Calculated properties

capture of a free electron by vapor-phase RuI2(CO)4 with dissociation to RuI2(CO)3⁻ + CO / ωB97M-V//ωB97X-D3(BJ) (remark: not checked against measurements) / E_th (thermochemical, 0 K) -1.60 eV
Cu(111) (clean surface), ordered monolayer of C6H6O (R-OH → RO* + ½ H2, R = phenyl), grafting density 3.64 molecules/nm², 1 per simulation cell / rev-vdW-DF2 (remark: not checked against measurements) / monolayer formation energy per molecule from the uncoated substrate and the vapor (negative values favorable) -0.47 eV / area-normalized reaction energy with respect to the uncoated substrate and the vapor (negative values favorable) -1.7 eV/nm² / bare-substrate work function 5.07 eV
gallium zinc oxide (amorphous, 1 Ga per 5 Zn), O atom (bonded to 1 Ga and 2 Zn; 3.60 Å from the defect) at interstitial H (charge +1; as a hydroxyl; nearest metals Zn at 2.4 Å, Zn at 2.4 Å, Zn at 2.6 Å, Zn at 2.8 Å and Zn at 2.8 Å) / DFT-r2SCAN (remark: such values missed their lab check; a learned potential made the glass; includes a lasting rearrangement of the glass) / electric quadrupole coupling constant C_Q of the O-17 nucleus 4.16 MHz / quadrupolar asymmetry 0.85
substrate-free ZrO2 film with a thickness of 12 cation layers, cut parallel to the (101) plane of the polar Pca21 crystal, spontaneous polarization along c, (1×2) supercell, 1 O²⁻/74 Å² shifted from the − face to the + face / LDA on r²SCAN+rVV10 geometries (remark: not checked against measurements) / E_surf (mean of both faces) 1.86 J/m2 / ΔE_tot w.r.t. the bulk P21/c phase 399.8 meV per cation / parent-crystal ΔE vs. bulk monoclinic (P21/c) 40.1 meV per cation / vacuum level offset ΔE_vac (positive polar face minus negative polar face) 0.51 eV
Rh (Fm-3m), substrate-free layer, 1.76 nm thick, parallel to the (111) plane, 8 atomic planes, ordered array of 8 N adatoms per nm² on the upper surface, at 300 K, current flow in the [1-21] direction / PBEsol on rescaled r²SCAN geometries (remark: not checked against measurements; functionals differ widely on its moments) / ballistic-limit G/W (chemical potential shift Δμ = -0.2 eV) 37.0 G₀/nm / ballistic-limit G/W (chemical potential shift Δμ = -0.1 eV) 37.4 G₀/nm / ballistic-limit G/W (chemical potential shift Δμ = +0.1 eV) 35.0 G₀/nm / ballistic-limit G/W (chemical potential shift Δμ = +0.2 eV) 34.1 G₀/nm
indium-doped zinc blende AlN, 33.3 at.% on the cation sublattice, cell and ions relaxed to zero stress, single Al32In16N48 SQS cell / r²SCAN+rVV10 / volume/cation 23.77 Å³
amorphous InGaZnO4 quenched at 3 K/ps, O atom (bonded to 2 In, 1 Ga and 1 Zn; 3.71 Å from the defect) at interstitial H (charge -1; as H on metal; nearest metals In at 1.9 Å, Zn at 1.9 Å, Zn at 2.5 Å, In at 3.2 Å and In at 3.3 Å) / DFT-r2SCAN (remark: not checked against measurements; a learned potential made the glass; usually not the lowest form at this charge; includes a lasting rearrangement of the glass; without the cell's charged background, about 0.2 eV higher per unit of positive charge; with the core hole its sign may differ) / initial-state O 1s binding energy relative to the average for oxygen in the defect-free film 0.10 eV / initial-state chemical shift of the O 1s XPS binding energy from the same atom's defect-free value 0.10 eV
bare C54-TiSi2(001), O atom (bonded to O, and to Si of the surface) of intact adsorbed O2, coverage 0.64 per nm² / r²SCAN ΔSCF on r²SCAN+rVV10 geometries (remark: not checked against measurements; the thin slab distorts; the surface is metastable, as it has a lower form; at best metastable, as a reacted form is lower) / oxygen 1s core-electron binding energy shift (ΔCEBE) from O bonded to 2 H in gaseous H2O, after addition of the work function of the surface without adsorbate -4.67 eV / oxygen 1s chemical shift (initial-state part, relative to oxygen bonded to 2 H in H2O vapour, after adding the work function of the surface without adsorbates) 1.11 eV / core-hole relaxation component of the oxygen 1s binding energy shift relative to O bonded to 2 H in an isolated H2O molecule, vacuum-aligned by adding the work function of the adsorbate-free slab -5.78 eV
amorphous In-Zn oxide (In:Zn = 2:1), In atom (bonded to 6 O at 2.15 to 2.27 Å), defect-free, quenched sample 2 / LAK on r²SCAN geometries (remark: such values missed their lab check, which had only other elements; a learned potential made the glass) / ¹¹⁵In quadrupolar coupling constant C_Q 94 MHz
amorphous-phase In2O3, O atom (bonded to 3 In; 3.27 Å from the defect) at an O vacancy (charge 0; the missing O was bonded to 3 In; nearest metals In at 1.5 Å, In at 1.8 Å, In at 3.0 Å, In at 3.6 Å and In at 3.7 Å) / DFT-r2SCAN (remark: not checked against measurements; a learned potential made the glass; with the core hole its sign may differ) / initial-state O 1s binding energy relative to the average for oxygen in the defect-free film -0.52 eV / initial-state chemical shift of the O 1s XPS binding energy from the same atom's defect-free value 0.04 eV
gas-phase reaction Al(iPr-amd)(C2H5)2 → Al(CH3CH(CH3)NC(CH2)NCH(CH3)CH3)(C2H5) + C2H6, iPr-amd: N,N'-diisopropylacetamidinate / RPBE//PBE0-D3(BJ) (remark: the same calculation in ωB97M-V missed its lab check on main-group barriers) / enthalpy of activation at 298 K for a single step 243.6 kJ mol⁻¹
reactant complex of the gas-phase oxidative addition Ru(dmbd)(CO)2 + NH3 → RuH(dmbd)(NH2)(CO)2, singlet; dmbd: 2,3-dimethylbutadiene / ωB97X-D3(BJ) / N-H bond length (bond that breaks during the reaction) 1.01 Å / Mayer bond order (MBO) of the N–H bond cleaved during the reaction 0.97 / ruthenium–nitrogen distance for the bond that the reaction forms 2.23 Å / Ru-N Mayer bond order (bond formed by the reaction) 0.35 / ruthenium–hydrogen distance for the bond that the reaction forms 2.73 Å / Ru-H Mayer bond order (bond formed by the reaction) 0.00
F2/a-SiO2 with 4.1 surface OH groups per nm², coverage 0.69 per nm², reacted: split into F (on Si) and OHF (with OH from the surface, unbound), 1 F-F bond opened / RPBE-D3//r²SCAN+rVV10 (remark: the same calculation in r2SCAN+rVV10 missed its lab check; one small patch, and a learned potential made the glass; the surface is metastable, as it has a lower form; other products may be lower) / E_ads for reactive adsorption from the gas phase (negative if exothermic) -1.87 eV
reaction Ru(CH2CHCH2)(cod)* → Ru(CH2CHCH2)* + cod* on Ru(0001), cod: 1,5-cyclooctadiene / harmonic transition-state theory on r²SCAN+rVV10//rev-vdW-DF2 (remark: the same calculation in rev-vdW-DF2 missed its lab check on barriers; only an estimate, as no saddle converged) / log10(k_f/s⁻¹) at 200 °C -5.4 / log10(k_f/s⁻¹) at 300 °C -1.7 / log10(k_f/s⁻¹) at 400 °C 0.8 / log10 of the site-normalized backward rate constant in s⁻¹ at unit coverages, 300 °C -5.8
gas-phase ion-pair formation e⁻ + SeH(SiMe3) → SeH⁻ + SiMe3⁺ + e⁻ / r²SCAN-D4//ωB97X-D3(BJ) (remark: not checked against measurements) / E_th (thermochemical, 0 K) 7.59 eV
single Si vacancy at the Si-terminated NiSi(101) surface (MnP type), surface reconstructed within the as-cleaved cell, lowest-energy structure found / DFT-PBEsol (remark: the same calculation in r2SCAN missed its lab check on pure metals' adatoms; this form of the face wouldn't be stable in equilibrium) / migration energy along [010] 0.28 eV / total activation energy of diffusion (E_form + E_mig) in the [010] direction, stoichiometric crystal at 300 °C 0.97 eV
free-standing (112) slab of tetragonal (P42/nmc) Hf0.5Zr0.5O2 with 8 cation layers, uncapped, strained +1.5% along both in-plane axes, Hf and Zr each occupying every other cation plane, face indexed on a 3.6 × 3.6 × 5.2 Å lattice / r²SCAN on r²SCAN+rVV10 geometries (remark: not checked against measurements) / energy of the equally strained parent crystal relative to the unstrained bulk monoclinic (P21/c) phase 122.5 meV per cation
porous organosilicate glass (SiCOH) with two methyl groups to three Si (modelled as Si27C18O45H54), reaction Si-O + H2 → Si-H + H-O of one molecule with one Si-O bond, at one 1.64 Å bond picked for a low transition state and for a low product, with the attacked Si bonded to 3 O and 1 C, and the leaving O to 2 Si at an angle of 128° to the bond / r²SCAN+rVV10 (remark: this method missed its lab check on reaction energies; the glass is a bond-switching model) / energy of reaction from the separated gas molecule and glass, negative when energetically favored 0.95 eV
CHCl⁻ formation by gas-phase elimination of atomic I from CHClI⁻ / ωB97M-V//ωB97X-D3(BJ) (remark: not checked against measurements) / E_diss at 0 K 2.73 eV
polar Pca2₁ Hf0.5Zr0.5O2 containing Mg on 6.25% of cation sites together with compensating O-site vacancies on 3.12% of O sites, (111) film, 0% biaxial strain, Hf15Zr15Mg2O62 SQS cell, single domain, axis 1 = long axis, axis 3 ∥ P (fluorite reference) / DFT (LDA) (remark: not checked against measurements) / elastic stiffness coefficient c44 (Voigt notation) 73 GPa / elastic stiffness coefficient c55 (Voigt notation) 80 GPa / elastic stiffness coefficient c66 (Voigt notation) 104 GPa
the gas-phase reaction SiF4 → SiF3 + F / ωB97M(2)//PBE0-D3(BJ) / bond dissociation enthalpy at 298 K 675.5 kJ mol⁻¹
the aqueous conversion of [BaF(OH)(H2O)7] (distorted tricapped trigonal prismatic, singlet) to [BaF(OH)(H2O)5] (capped trigonal prismatic, singlet), balanced by liquid water / ωB97M-V/SMD//B3LYP-D4 with no outer waters (remark: not checked against measurements) / ΔG° at 25 °C -6.6 kJ mol⁻¹
nitrogen adatom on a clean tungsten (110) surface, coverage of 0.88 × 10¹⁴ cm⁻² / vdW-DF2 (remark: the same calculation in r2SCAN+rVV10 missed its lab check) / adsorption energy E_ads (negative = exothermic) -6.60 eV / energy of adsorption from half an isolated N2 molecule -1.48 eV
indium zinc oxide (amorphous, 1 In per 3 Zn), O atom (bonded to 1 In and 3 Zn; to 1 In and 4 Zn without the defect; 3.22 Å from the defect) at an O vacancy holding one H (charge -1; as H on metal; the missing O was bonded to 1 In and 3 Zn; nearest metals Zn at 1.5 Å, Zn at 1.7 Å, Zn at 1.8 Å, Zn at 2.6 Å and Zn at 2.9 Å) / DFT-r2SCAN (remark: not checked against measurements; a learned potential made the glass; metals trap two of the electrons, and in HSE06 such forms are almost never as stable as charge +1; without the cell's charged background, about 0.2 eV higher per unit of positive charge; with the core hole its sign may differ) / initial-state O 1s binding energy relative to the average for oxygen in the defect-free film -0.09 eV / initial-state chemical shift of the O 1s XPS binding energy from the same atom's defect-free value 0.05 eV
amorphous oxide with a metal composition of In:Ga:Zn = 3:1:2, In atom (bonded to 5 O; to 6 O without the defect; 2.51 Å from the defect) at an O vacancy (charge +2; the missing O was bonded to 2 In and 2 Zn; nearest metals Zn at 2.1 Å, In at 2.4 Å, In at 2.5 Å, Zn at 2.5 Å and In at 3.2 Å) / DFT-r2SCAN (remark: such values missed their lab check, which had only other elements; a learned potential made the glass; the sign means little, as η is near 1) / ¹¹⁵In quadrupolar coupling constant C_Q -242 MHz / quadrupolar asymmetry 0.90
polar Pca2₁ Hf0.5Zr0.5O2 containing Ca on 3.12% of cation sites together with compensating O-site vacancies on 1.56% of O sites, (111) thin film under -1% biaxial strain, one quasirandom Zr16Hf15CaO63 supercell / DFT-r2SCAN (remark: not checked against measurements) / a-axis lattice parameter 5.244 Å / lattice parameter b 5.042 Å / c 5.083 Å
amorphous Si3N4 with 4.3 NH2 and 4.3 NH per nm², acetic acid adsorbed, 1.16 nm² cell, gas at 10 Pa / transition-state theory on rev-vdW-DF2//r²SCAN+rVV10 (remark: not checked against measurements; one patch of a glass that a learned potential made; the slab has a lower form) / log10 of the equilibrium fractional coverage by the intact molecule at 250 °C, ignoring reactions -5.4
the reaction SiH4* → SiH3* + H* on Si-terminated tetragonal WSi2(112) / optB88-vdW//rev-vdW-DF2 (remark: not checked against measurements) / surface reaction energy ΔE, each adsorbate in its own cell -1.15 eV
aqueous-phase conversion of [ReO3Cl(H2O)2] to [ReO2Cl2(OH)(H2O)] with uptake of Cl⁻ and H⁺ and release of H2O / ωB97M-V/SMD//B3LYP-D4 with no outer waters and a literature proton hydration energy (remark: not checked against measurements, and ωB97M-V/SMD's mean absolute error on binding constants is 8.1 log units) / log K_eq at 25 °C -5.9 / standard reaction Gibbs energy at 25 °C 33.9 kJ mol⁻¹
Y-doped layered hexagonal Ga0.75Sc0.25N (8.33% of cation sites, layers held flat), cell and ions relaxed to zero stress, single Ga32Sc12Y4N48 SQS cell / r²SCAN+rVV10 / CN_eff(Ga) 3.9 / average length of bonds to Ga 1.996 Å / CN_eff(Y) 4.7 / average length of bonds to Y 2.238 Å / CN_eff(Sc) 4.6 / average length of bonds to Sc 2.127 Å
intact Zn–O bond near the amorphous Al2O3/amorphous InGaZn4O7 interface, 0.2 Å into the amorphous Al2O3 from interface 1, total charge 0, reaction: Zn-O + H2 → Zn-H + H-O / HISS (remark: one path at one site in one model; not checked against measurements) / initial-state energy on the reaction path, measured from the bare neutral site and isolated H2 0.67 eV / apparent activation energy relative to the separated neutral site and gas-phase H2 2.43 eV / energy of the reaction-path end point relative to the neutral site and H2 at infinite separation 2.01 eV
a-HfO2 (6.7 OH/nm²), reaction O-H* + Ru(EtCp)2 → O-Ru(EtCp)* + EtCpH (Ru(EtCp)2 = bis(ethylcyclopentadienyl)ruthenium) at a full inhibitor layer of butanethiol (bound by BuSH + OH* → C4H9S* + H2O; 3.3 per nm²), less one molecule per cell,, 1.19 nm² supercell, gas pressure 10 Pa / transition-state theory on ωB97M-V//r²SCAN+rVV10 (remark: not checked against measurements; a lower path may exist; one patch of a glass that a learned potential made; the product can fall back, so it assumes a further step that takes 1 s; with estimated vibrations) / log10(r_net / s⁻¹) per site at 150 °C, competing reactions neglected -19.9 / log10(r_net / s⁻¹) per site at 250 °C, competing reactions neglected -15.7 / log10(r_net / s⁻¹) per site at 350 °C, competing reactions neglected -13.3